PBEsol predicts that the (100) face of Zr4CAs4 (I4/mmm, #139) (4.6 Å slab) has an E_vac − E_CBM of 3.78 eV. revPBE predicts that a sheet of Ge8Te5Se3 has an E_vac − E_CBM of 3.25 eV. r2SCAN+D4 predicts that the (010) face of AuAlAsBr (Cc, #9) (18.2 Å slab) has an E_vac − E_CBM of 3.42 eV. PBEsol predicts that the (101) face of thallium gallium telluride (I4/mcm, #140) (7.9 Å slab) has an E_vac − E_CBM of 3.94 eV. LAK gives P incorporated on the S sublattice (P_S) in a sheet of indium monosulfide (with 25% phosphorus) (remark: doubtful) an E_vac − E_CBM of 5.94 eV. PBE gives the (100) face of zirconium oxide (P4_2/nmc, #137) (7.2 Å slab) an E_vac − E_CBM of 2.37 eV. Measurements on ZrO2 (phase not stated) find an electron affinity of 2.07 eV. PBE predicts that the (11-20) face of w-boron nitride (P6_3mc, #186) (8.9 Å slab) has an E_vac − E_CBM of 2.79 eV. When BN (cubic, F-43m) is measured, the electron affinity is -0.3 eV. PBEsol gives the (100) surface of GaPO4 (I-4) (9.9 Å film) an E_vac − E_CBM of 5.27 eV. optB86b-vdW gives the (100) surface of SiGe (Pmma) (9.9 Å film, hydrogen-capped) an E_vac − E_CBM of 3.58 eV. PBE gives a sheet of HfSnS4 (C2/m, #12) (thickness of 2 layers) an E_vac − E_CBM of 6.30 eV. PBEsol predicts that the (010) surface of InGaAl2P4 (Cm) (6.0 Å film) has an E_vac − E_CBM of 4.92 eV. PBEsol predicts that the (0001) face of stannic oxide (P3_221, #154) (8.4 Å slab) has an E_vac − E_CBM of 5.62 eV. As measured, SnO2 (P42/mnm) has an electron affinity of 4.45 eV. PBE predicts that the (100) face of disodium tellurite (Pma2, #28) (15.9 Å slab) has an E_vac − E_CBM of 1.53 eV. MS2 predicts that the (11-20) face of In2AlAs2Sb (P3m1, #156) (8.7 Å slab) has an E_vac − E_CBM of 3.96 eV. optB88-vdW gives the (001) face of sanmartinite (zinc tungstate) (9.9 Å slab) an E_vac − E_CBM of 5.16 eV. HSE06@PBE gives the (100) face of Mg4ZnO5 (C2/m, #12) (17.2 Å slab) an E_vac − E_CBM of 3.88 eV.